Simulation summary

compound; space group; method; result
As3Ga4P; #115; PET-OMAD-S (machine-learned potential); "GH 38.39 GPa; aggregate Young's modulus Y (VRH) 96.71 GPa; stiffness matrix element C11 126.9 GPa; stiffness matrix element C12 24.86 GPa; stiffness matrix element C13 49.57 GPa; stiffness matrix element C33 101.6 GPa"
La2PtNiN; P4/mmm; PET-OMat-S (machine-learned potential); "GH 30.32 GPa; aggregate Young's modulus Y (VRH) 82.98 GPa; stiffness matrix element C11 152.6 GPa; stiffness matrix element C12 74.21 GPa; stiffness matrix element C13 72.88 GPa; stiffness matrix element C33 207.5 GPa"
RbLaF4; P4/mmm; PET-MAD-S 1.6 (machine-learned potential); "GH 28.15 GPa; aggregate Young's modulus Y (VRH) 72.69 GPa; stiffness matrix element C11 117.8 GPa; stiffness matrix element C12 38.18 GPa; stiffness matrix element C13 33.31 GPa; stiffness matrix element C33 84.45 GPa"
wolframite-type scandium orthotantalate; #13; PET-OMAD-S (machine-learned potential); "GH 71.18 GPa; aggregate Young's modulus Y (VRH) 188.1 GPa; Poisson's ratio (Hill) 0.321; longitudinal wave speed cL in a polycrystal 6.240 km s⁻¹; transverse elastic wave velocity in the polycrystal 3.201 km s⁻¹; elastic Debye temperature θD 472.2 K"
Ag2HgS4Sn; #121; PBEsol; "GH 15.34 GPa; aggregate Young's modulus Y (VRH) 42.52 GPa; stiffness matrix element C11 72.60 GPa; stiffness matrix element C12 56.16 GPa; stiffness matrix element C13 56.22 GPa; stiffness matrix element C33 75.18 GPa"
Ge5N8Sn; #216; BEEF-vdW; "GH 128.5 GPa; aggregate Young's modulus Y (VRH) 314.6 GPa; stiffness matrix element C11 290.2 GPa; stiffness matrix element C12 139.5 GPa; stiffness matrix element C44 183.8 GPa"
La4Ti2MgZnN2; I4/mmm; MACE-MPA-0 (machine-learned potential); "GH 38.98 GPa; aggregate Young's modulus Y (VRH) 98.58 GPa; stiffness matrix element C11 88.64 GPa; stiffness matrix element C12 50.57 GPa; stiffness matrix element C13 49.05 GPa; stiffness matrix element C33 180.1 GPa"
AsCa4I2P; #10; PET-MAD-S 1.6+D3(BJ) (machine-learned potential); "GH 22.24 GPa; aggregate Young's modulus Y (VRH) 55.06 GPa; Poisson's ratio (Hill) 0.238; longitudinal wave speed cL in a polycrystal 4.219 km s⁻¹; transverse elastic wave velocity in the polycrystal 2.473 km s⁻¹; elastic Debye temperature θD 263.6 K"
Zn5S4Se; R3m; Stillinger-Weber (force field); "GH 27.11 GPa; aggregate Young's modulus Y (VRH) 73.34 GPa; stiffness matrix element C11 118.4 GPa; stiffness matrix element C12 63.31 GPa; stiffness matrix element C13 63.45 GPa; stiffness matrix element C33 130.1 GPa"
Sr2BaCd; P4mm; SevenNet-0 (machine-learned potential); "GH 6.07 GPa; aggregate Young's modulus Y (VRH) 15.99 GPa; stiffness matrix element C11 26.87 GPa; stiffness matrix element C12 8.12 GPa; stiffness matrix element C13 11.31 GPa; stiffness matrix element C33 17.41 GPa"
As3Nb4Rh4Sb; #215; MACE-MPA-0 (machine-learned potential); "GH 30.10 GPa; aggregate Young's modulus Y (VRH) 85.16 GPa; stiffness matrix element C11 203.2 GPa; stiffness matrix element C12 147.2 GPa; stiffness matrix element C44 31.58 GPa; Poisson's ratio (Hill) 0.414"
La6MoO12; #148; PBEsol; "GH 53.84 GPa; aggregate Young's modulus Y (VRH) 142.2 GPa; stiffness matrix element C11 205.2 GPa; stiffness matrix element C12 107.3 GPa; stiffness matrix element C13 87.75 GPa"
Ir2Nb3Ti3; #25; SevenNet-0 (machine-learned potential); "GH 41.50 GPa; aggregate Young's modulus Y (VRH) 116.5 GPa; Poisson's ratio (Hill) 0.404; longitudinal wave speed cL in a polycrystal 5.044 km s⁻¹; transverse elastic wave velocity in the polycrystal 2.026 km s⁻¹; elastic Debye temperature θD 268.0 K"
GaIn2Se2Te; #156; rVV10; "GH 14.18 GPa; aggregate Young's modulus Y (VRH) 36.33 GPa; stiffness matrix element C11 61.37 GPa; stiffness matrix element C12 19.62 GPa; stiffness matrix element C13 14.68 GPa; stiffness matrix element C33 37.20 GPa"
AlIn3P2Sb2; #8; PBEsol; "GH 27.32 GPa; aggregate Young's modulus Y (VRH) 70.54 GPa; largest normal-mode wavenumber at the simulation cell's Brillouin-zone center 402.3 1/cm; energy relative to the composition-weighted average of Al2PSb and In2PSb in their Cm forms 3.953 meV atom⁻¹; Poisson's ratio (Hill) 0.291; empirical-model Hv 4.126 GPa"
Mg2O4Pb; #227; SevenNet-0 (machine-learned potential); "GH 40.47 GPa; aggregate Young's modulus Y (VRH) 108.2 GPa; stiffness matrix element C11 137.0 GPa; stiffness matrix element C12 96.88 GPa; stiffness matrix element C44 64.57 GPa; Poisson's ratio (Hill) 0.337"